First-principles data

Compound, Symmetry, Case, Functional, Remark, Result
Ir2RuCr, P4/mmm, lattice parameters set to NbRuIr2 values, r2SCAN meta-GGA, doubtful, magnetic moment per atom 0.22 Bohr magnetons per atom
Ga7N2P5, I-4m2, -, AM05, doubtful: it includes the strain energy of another functional's geometry, formation energy per atom -0.27 eV/atom